DFT results

Compound & System & Theory & Remark & Core-level Hf 4f7/2 binding-energy shift (relative to the substrate's own line) [eV] & Initial-state part of the Hf 4f7/2 shift (relative to the substrate's own line) [eV] & Final-state (screening) part of the Hf 4f7/2 shift (relative to the substrate's own line) [eV] \\
\hline
clean m-HfO2(-111) & surface Hf atom (bonded to 6 O and H; 0.8 Å below the adsorbate-free surface's top heavy atom; one of 2 alike) beside reacted trisilylamine (split into SiH3 (on O) and H6NSi2 (on Hf)), adsorbate coverage of 0.76 per nm² & r2SCAN ΔSCF on r2SCAN+rVV10 geometries & its lab check passed, but had no case like this; other products may be lower; less sure for a transition metal in a compound & -0.15 & -0.25 & 0.10 \\